Calculated properties

An O atom (bonded to 1 In and 2 Ga at 1.83 to 2.15 Å) in amorphous InGaZnO4 (a-InGaZnO4) (defect-free, melt-quenched sample 6) was studied in HSE06 on r²SCAN geometries (remark: such values missed their lab check; a learned potential made the glass), where its NQCC C_Q for ¹⁷O equals 5.70 MHz.